Task: estimate the r2SCAN + harmonic transition-state theory result for C$_{\mathrm{i}}$ diffusion in Ti$_2$AlN [P6$_3$/mmc, hexagonal] (C replacing N at rest, the N atom expelled, fastest in-plane direction of (001), 1 bar CH$_4$ + 1 bar H$_2$, ideal dilute solution, no compound phase) (remark: not checked against measurements; the lowest interstitial has a host atom off its site, which may take a high barrier to reach; in the undisturbed crystal it would dissolve less, bind to vacancies more strongly and perhaps move faster; reaching this path from the most stable site may cost more).
Answer: log10 of the permeability in atoms/(m s) (100 °C) -15.1 and log10 of the permeability in atoms/(m s) (400 °C) 3.9